DFT results

compound  space group  case  functional  remark  result
Rh2Si  Pnma  -  MACE-MPA-0 (machine-learned potential)  -  atomic volume 13.4 Å³ per atom
CrGaB2O6  R-3  neutral Ga vacancy, 40-atom cell  HSE  doubtful  theoretical max. energy gap near EF 2.006 eV